First-principles data

Formula  Symmetry  Case  Theory  DOS within ~0.4 eV of EF [states/eV per atom]
Ti3AlC  C2/m  -  HSE06  0.456
NaCl-type CeO  -  neutral missing O atom, 32-atom cell  PBEsol  2.665
PdF5  C2/c, No. 15  neutral missing Pd atom, 36-atom cell  r2SCAN  0.858
CuIrCa2N  P4/mmm, No. 123  Ru substituting for Ir, 1 in 6  r2SCAN+SOC  0.364